Calculated properties

DFT (r2SCAN) gives Ti8PdSi2Sb4 (I-42m) a magnetic moment of 0.00 μ_B/atom. r2SCAN+U predicts that monoclinic Rb2UBr6 (P21/c) has a magnetization of 0.067 T. DFT (r2SCAN) gives monoclinic Y3PtAl3 (C2/m) a reflectance (λ = 450 nm) of 45 %, a reflectance (λ = 550 nm) of 51 %, a reflectance (λ = 633 nm) of 50 % and a reflectance (λ = 650 nm) of 51 %. r2SCAN+rVV10 predicts that TlIn2TaCl8 (P-1) has a Tl 6s orbital occupancy per atom of 2.0, a thallium 6s band centre (filled states only, valence band top at zero) of -4.11 eV, a Tl 6p orbital occupancy per atom of 0.7, an In 5s orbital occupancy per atom of 1.9, an indium 5s band centre (filled states only, valence band top at zero) of -2.13 eV and an In 5p orbital occupancy per atom of 0.8. DFT (r2SCAN) predicts that orthorhombic Sc4SnSiN (Cmcm) has a formation enthalpy of -1.11 eV atom⁻¹. r2SCAN+rVV10 gives monoclinic TlSr2ScBr8 (P2/m) an average atomic basin volume of thallium from Bader analysis of 31.9 Å^3, an average atomic basin volume of strontium from Bader analysis of 20.1 Å^3, an average atomic basin volume of scandium from Bader analysis of 10.5 Å^3 and an average atomic basin volume of bromine from Bader analysis of 41.2 Å^3. DFT (r2SCAN) predicts that BaPdAl3 (I4mm) has a CIE 1976 lightness of 81, an a* coordinate in CIELAB color space of 4, a CIELAB b* of 7 and a CIE 1976 a,b chroma of 8. DFT (r2SCAN) predicts that orthorhombic RbBiF4 (Pmmn) has an electron effective mass mn* (density of states) of 4.1 m₀, an electron effective density of states (Nc) at room temperature of 2.1e+20 per cm³, an energy separation to the next conduction band of 0.00 eV, a hole effective mass mp* of 3.5 m₀, a hole DOS effective mass of 8.0 m₀ and a Nv at room temperature of 5.6e+20 per cm³. DFT (r2SCAN) predicts that monoclinic HfPt8Cu2 (C2/m) has a formation enthalpy of -0.46 eV atom⁻¹. DFT (r2SCAN) gives monoclinic RbNaRuO4 (P21/m) a formation enthalpy of -1.41 eV atom⁻¹. hybrid DFT (HSE06) gives triclinic C16H16N2O4 (P-1) a calculated E_gap of 3.82 eV. r2SCAN+rVV10 predicts that triclinic C16H26B2N2O8 (P1) has an elastic constant C45 of 4.7 GPa, an elastic constant C46 of -0.6 GPa and an elastic constant C56 of -3.1 GPa. r2SCAN+rVV10 gives RaAl2Br8 (P2/c) a mean net atomic charge of Ra from Bader analysis of 1.63 e, a mean net atomic charge of Al from Bader analysis of 2.36 e and a mean net atomic charge of Br from Bader analysis of -0.79 e. DFT (r2SCAN) predicts that triclinic Au4InSb2 (P-1) has an electronic DOS at the Fermi energy of 0.35 per eV per atom. r2SCAN+rVV10 shifted to the HSE06 gap predicts that Rb2SiBr6 (Fm-3m) has a refractive index in the long-wavelength limit of 1.87, an optical permittivity ε_opt of 3.49, a RI at 589 nm of 1.92, a threshold energy for direct absorption of 1 per micrometer of 3.17 eV, a calculated absorption onset relative to the band gap of 0.66 eV and a threshold energy for direct absorption of 10 per micrometer of 6.35 eV. r2SCAN shifted to the HSE06 gap predicts that cubic Ba2ScPuO6 (Fm-3m) has a direct optical absorption coefficient α at λ = 589 nm of 0.00 per μm and an ideal solar cell efficiency η (thickness L = 0.5 μm, direct absorption) of 6.0 %.